Simulation summary

* KRbMgZn2Se4 (Cm): r²SCAN-L hole conductivity effective mass (directional harmonic mean) 1.170 m₀, mixing energy relative to Rb$_{2}$MgZn$_{2}$Se$_{4}$ and K$_{2}$MgZn$_{2}$Se$_{4}$ in the C2/m structure 1.375 meV atom⁻¹
* Ti3VC2 (R-3m), on the lattice of Ti3TaC2: r2SCAN DOS within ~0.4 eV of E$_{F}$ 0.710 states/eV per atom
* Ga$_{3}$Al$_{2}$P$_{4}$As (R3m, #160): AM05 hole conductivity effective mass (directional harmonic mean) 0.270 m₀
* GaSb$_{3}$Se$_{4}$Te$_{2}$ (R3m, #160): r²SCAN+rVV10 enthalpy of formation -0.23 eV per atom
* LaCu$_{2}$BiO$_{2}$S$_{2}$ (P4mm, #99): HSE06 (remark: without LO-TO splitting) ω$_{max}$(Γ) 469 cm⁻¹
* Ag$_{3}$InAl$_{2}$Se$_{6}$ (I-4, #82): MACE-MPA-0 (machine-learned potential) VRH shear modulus G 14.51 GPa, polycrystalline Young's modulus (Hill) 39.46 GPa, elastic tensor component C$_{11}$ 63.11 GPa, elastic tensor component C$_{12}$ 42.37 GPa, elastic tensor component C$_{13}$ 40.53 GPa, elastic tensor component C$_{33}$ 52.87 GPa
* TaW2MoAs4 (Pmm2): optB88-vdW DOS within ~0.2 eV of E$_{F}$ 0.560 states/eV per atom
* Hg2OTe (I-42d): PBEsol lowest zone-centre optic mode frequency (negative when imaginary) 15.82 cm⁻¹